DFT results

Within r²SCAN, Ru3Si in P4/mmm is found to have a crystal density of 10.58 g/cm³, an energy above the convex hull of competing phases of 126 meV atom⁻¹, a cohesive energy per atom of 6.09 eV atom⁻¹ and a DOS at the Fermi level of 0.65 per eV per atom. orthorhombic tin iridium oxide (Sn$_2$IrO$_6$) in Cmmm was studied in r²SCAN+rVV10, where its crystal density equals 8.41 g/cm³, its energy above the convex hull of competing phases equals 50 meV atom⁻¹, its cohesive energy per atom equals 5.09 eV atom⁻¹ and its DOS at the Fermi level equals 0.13 per eV per atom. Within r²SCAN+U, cubic Cu$_3$NaO$_{12}$Ru$_2$Zn$_2$ in Pn-3 is found to have a crystal density of 6.07 g/cm³ and an energy above the convex hull of competing phases of 25 meV atom⁻¹. Within r²SCAN, monoclinic barium ruthenium oxide (Ba$_3$RuO$_5$) in C2/m is found to have a crystal density of 6.57 g/cm³, an energy above the convex hull of competing phases of -6 meV atom⁻¹, a cohesive energy per atom of 5.36 eV atom⁻¹ and a DOS at the Fermi level of 0.22 per eV per atom.